{"formula": "CrW", "sg": "Pm3̄m", "xc": "mBEEF", "density of states N(E) averaged over approximately EF ± 0.4 eV [states/eV per atom]": 0.474}
{"formula": "O₅Sc₆", "sg": "C2/m", "case": "neutral Sc vacancy (site 1 of 2), 33-atom cell, O-rich growth conditions", "xc": "MS-PBEl", "remark": "doubtful: it includes the strain energy of another functional's geometry", "ΔEf [eV]": -4.57}